DFT results

At the CCSD(T)//ωB97X-D3(BJ) level, the O-loss channel forming SiClBr⁻ in DEA to gaseous SiOClBr (remark: not checked against measurements) shows a thermochemical threshold energy at 0 K of 4.15 eV.

According to ωB97M-V//ωB97X-D3(BJ), gaseous CH2 (name: methylene) has a C 2p share of the extra electron's orbital in the relaxed anion of 96 % and a root-mean-square radius of the extra electron's orbital in the relaxed anion of 1.5 Å.

According to ωB97M-V//r2SCAN+rVV10, the reaction O-Zr(NMe2)3* + H2O → O-Zr(NMe2)2(OH)* + HNMe2 (co-reactant's ligand exchange; following O-H* + Zr(NMe2)4 → O-Zr(NMe2)3* + HNMe2; the grafted Zr is bonded to one O and one OH of the surface) on OH-terminated α-cristobalite SiO₂(101), 4.9 single SiOH/nm² (periodic surface cell, 1.63 nm²) (remark: not checked against measurements; the starting surface has a lower form) has an adsorption energy before reaction (negative if bound) of -0.75 eV and a reaction energy (from the separated reactants to the separated products, at the best site found) of -0.68 eV.

At the CCSD(T)//ωB97X-D3(BJ) level, the gas-phase ligand-exchange reaction MoO₂Cl₂ + Al(CH₃)₃ → MoO₂(CH₃)Cl + Al(CH₃)₂Cl (remark: not checked against measurements) shows a reaction enthalpy at 298 K of -52.5 kJ/mol.

At the ωB97M-V/SMD//B3LYP-D4 with no outer waters level, the aqueous conversion of [In(C2H4N4)(OH)(H2O)4]²⁺ (octahedral, singlet, ligand bound by 1 ring N, protonated at ring N) to [In(C2H4N4)(OH)(H2O)5]²⁺ (pentagonal bipyramidal, singlet, ligand bound by 1 ring N, protonated at ring N) (balanced by liquid water; ligand, in any protonation state: 3-amino-1,2,4-triazole) (remark: not checked against measurements) shows a standard Gibbs energy change at 25 °C of 26.7 kJ/mol.

At the ωB97M-V without VV10//ωB97X-D3(BJ) level, gaseous AuCl(PMe3) (name: chloro(trimethylphosphine)gold) shows a dipole moment of 9.29 D.

According to r2SCAN+rVV10, HCOOH on p(2×2)-O/Ru(0001), 0.25 ML O in hcp hollows (adsorbed without dissociation, 0.99/nm²) has a net Bader charge on the adsorbate of 0.02 e and a work function change on adsorption of -0.61 eV.

According to scalar-relativistic MP2, an isolated pair of neutral Mg and Ta atoms (lowest electronic state found, relative to the separate atoms) (remark: not checked against measurements) has an interaction energy (0.6 Å apart) of 687.3 eV, an interaction energy (0.7 Å apart) of 397.1 eV and an interaction energy (0.8 Å apart) of 245.8 eV.